Calculated properties

When a Mo interstitial defect in 4H-SiC in P6_3mc (4H, neutral charge state) is calculated with HSE06 (remark: from a small supercell, whose images affect the defect strongly), the distance between Mo and its 3 nearest Si neighbours is 2.18 Å, the k_stretch(Mo–Si) for the 3 nearest Si atoms is 18.4 eV/Å², the distance between Mo and its 3 nearest C neighbours is 2.19 Å, the k_stretch(Mo–C) for the 3 nearest C atoms is 15.0 eV/Å², the Mo–C distance (4th to 6th nearest C atoms) is 2.30 Å and the Mo–C stretching force constant for the 4th to 6th nearest C atoms is 7.6 eV/Å².